O vacancy with added H and OH near the interface of SiO2 on Si(001) (model 3), 0.4 Å into the amorphous SiO2 from interface 1 | TASK (remark: one site in one model; one charge is only metastable; a lower structure may be missing; its depth differs with its charge; the same calculation in HSE06 missed its lab check) | +2/0 trap level above the silicon valence band edge: -0.98 eV